First-principles data

- ferroelectric lithium tantalate, barium atom occupying a tantalum lattice site (Ba_Ta), 1 of 8 replaced: r²SCAN (remark: doubtful: two programs disagree under PBEsol) energy of substitution 10.10 eV
- tantalum tungsten telluride Ta₄WTe₁₀ (space group Cm, monoclinic), bismuth atom occupying a tellurium lattice site (Bi_Te) (site 5 of 10), 1 of 30 replaced: SG4 (remark: doubtful: it includes the strain energy of another functional's geometry) energy of substitution 1.34 eV